We ran HSE06 ΔSCF on r²SCAN+rVV10 geometries on a surface Zn atom (bonded to 3 O, and to N of the adsorbate; 1.7 Å below the adsorbate-free surface's top heavy atom) beside intact adsorbed aniline on bare, unpassivated amorphous InGaZnO4 (adsorbate coverage of 0.86 per nm²) (remark: its lab check passed, but had no case like this; one small patch, and a learned potential made the glass; its calibration, in a metal, may not carry over) and found that its Zn 2p3/2 binding energy (referenced to the vacuum level of the adsorbate-free surface, calibrated to one measured line) is 1027.57 eV.

When a Zn atom (in C2H5Zn; bonded to C, and to 3 Rh of the surface) of reacted ZnEt2 (split into C2H5Zn (on Rh) and C2H5 (on Rh)) on clean Rh(111) (adsorbate coverage of 1.01 per nm²) is calculated with PBEsol ΔSCF on r²SCAN+rVV10 geometries (remark: its lab check passed, but had no case like this; its calibration, in a metal, may not carry over; other products may be lower), the binding energy of the Zn 2p3/2 photoemission line (zero at the Fermi level, calibrated using one measured line) is 1020.75 eV.

We ran HSE06 ΔSCF on the mean line of the regular Zn atoms inside the amorphous InGaZn4O7 in a stack of a-HfO2-coated a-InGaZn4O7 (remark: one small model of the interface) and found that its E_B(Zn 2p3/2) with respect to the VBM of a-InGaZn4O7, calibrated with a single experimental peak is 1019.28 eV.

We ran PBEsol ΔSCF on r²SCAN+rVV10 geometries on a surface Zn atom (bonded to 4 O; 1.3 Å below the adsorbate-free surface's top heavy atom; one of 2 alike) beside intact adsorbed EtOH on hydroxylated wurtzite ZnO(0001) (5.6 bridging OH/nm²) (adsorbate coverage of 0.92 per nm²) (remark: the slab has an unscreened polarization field; the slab's own field lowers the top's lines by roughly 0.2 eV against the substrate's; its calibration, in a metal, may not carry over; at best metastable, as a reacted form is lower; a bond of the surface opens) and found that its Zn 2p3/2 binding energy (referenced to the vacuum level of the adsorbate-free surface, calibrated to one measured line) is 1024.51 eV.